Computed values

gas-phase electron-impact dissociative ionization e + RhOI → RhI⁺ + O + 2e by r²SCAN-D4//ωB97X-D3(BJ) (remark: not checked against measurements; includes a large, rough spin-orbit shift; a ground state's spin is unsure) -> thermochemical threshold E$_{th}$(0 K) 12.37 eV